DFT results

1. CaIrAg (Imma): PET-OMAD-S (machine-learned potential) ΔEf -0.24 eV per atom
2. cubic K2SiCl6 (Fm-3m, cubic): PET-OMat-S (machine-learned potential) polycrystalline longitudinal elastic wave velocity vl 3.071 km s⁻¹, polycrystalline shear wave velocity 1.770 km s⁻¹, elastic Debye temperature θD 195.2 K